Computed values

When a neutral titanium vacancy defect in tetragonal Rh2NiTi (space group P4_2/mmc, No. 131) (Ti-rich limit) is calculated with r2SCAN, the defect formation energy is 4.65 eV.